First-principles data

Crystal	Case	Theory	Remark	Transition level below conduction band (+2/0, between each charge's most stable site) [eV]
oxygen vacancy in amorphous InGaZnO4 (cooling rate 3 K/ps)	168-atom sample no. 4	HSE06 (relaxed in HSE06)	a learned potential made the glass; not checked against measurements; the RPA puts such levels lower in energy	-0.47